DFT results

Compound	Space group	Theory	Result
ErReB4	Pbam	r²SCAN	elastic shear modulus 206 GPa; Young's modulus 483 GPa; Poisson's coefficient ν 0.17; ρ 10.8 g/cm3; bulk modulus 245 GPa; elastic anisotropy index Aᵁ 0.02
Hf6N	P-31m	r²SCAN	wavelength of the dip in R(λ) 620 nm; reflectivity at the dip wavelength 49 %